{"formula": "Sc2ZnAl2", "sg": "P4/mbm", "case": "(1 0 0) slab, d_slab = 13.1 Å", "xc": "SG4", "D(E) averaged from about 0.2 eV below to about 0.2 eV above EF [states/eV per atom]": 0.811}
{"formula": "TiSnSe4", "sg": "C2/m", "case": "sheet, 4 layers", "xc": "HSE06+D3(BJ)", "D(E) averaged from about 0.2 eV below to about 0.2 eV above EF [states/eV per atom]": 0.213}
{"formula": "AuCu2In4", "sg": "C2/m", "case": "(100) surface, 10.7 Å film", "xc": "mBEEF", "remark": "doubtful", "D(E) averaged from about 0.2 eV below to about 0.2 eV above EF [states/eV per atom]": 0.428}
{"formula": "Au3Ag2Zn2", "sg": "C2/m", "case": "(001) surface, 12.6 Å film", "xc": "r²SCAN", "remark": "doubtful", "D(E) averaged from about 0.2 eV below to about 0.2 eV above EF [states/eV per atom]": 0.288}
{"formula": "TaWSi4", "sg": "P4/mmm", "case": "(1 1 0) slab, d_slab = 6.8 Å", "xc": "r²SCAN", "D(E) averaged from about 0.2 eV below to about 0.2 eV above EF [states/eV per atom]": 0.660}
{"formula": "FePd2Ni6", "sg": "C2/m", "case": "(0 1 0) slab, d_slab = 7.1 Å", "xc": "HSE03", "D(E) averaged from about 0.2 eV below to about 0.2 eV above EF [states/eV per atom]": 0.289, "spin polarisation in the vicinity of the Fermi level [%]": -24.28, "highest spin moment of any atom [μ_B]": 3.593}
{"formula": "SmScSi", "sg": "I4/mmm", "case": "(1 0 0) slab, d_slab = 4.2 Å", "xc": "GGA-PBEsol", "D(E) averaged from about 0.2 eV below to about 0.2 eV above EF [states/eV per atom]": 3.686, "spin polarisation in the vicinity of the Fermi level [%]": 87.75, "highest spin moment of any atom [μ_B]": 5.704}
{"formula": "Ru3Ir2NiAl2", "sg": "P4/mmm", "xc": "HISS", "D(E) averaged from about 0.2 eV below to about 0.2 eV above EF [states/eV per atom]": 0.451}